Computed values

monoclinic Na₂VS₂F [No. 12], +2.25% shear strain between [010] and [100] by HISS → total magnetic moment per atom 0.0 μB/atom